Simulation summary

Within PBEsol (partly with r2SCAN force constants) + T-matrix and Boltzmann transport, Ga_Si in 4H-silicon carbide (polytype 4H, site Si_h, q = -1, N_def = 1E20 cm^-3, carrier scattering excluded, direction-averaged) (remark: the same calculation in r2SCAN missed its lab check on dopants that give free carriers; the defect's scattering is probably a little low; from a small supercell, whose images affect the defect strongly) is found to have a drop in κ_lat at T = 300 K of 52 % and a defect contribution to the thermal resistivity at 300 K of 2.6 m K/kW. Ge_Al in corundum (alumina) (1E20 defects/cm3 of charge -3, Ge relaxes away from the ideal site, no phonon scattering by carriers, direction-averaged) was studied in PBEsol (partly with r2SCAN force constants) + T-matrix and Boltzmann transport (remark: the same calculation in r2SCAN missed its lab check on dopants that give free carriers; the defect's scattering is probably a little low; may not be converged in the phonon mesh), where its drop in κ_lat at T = 300 K equals 43 % and its defect contribution to the thermal resistivity at 300 K equals 21 m K/kW.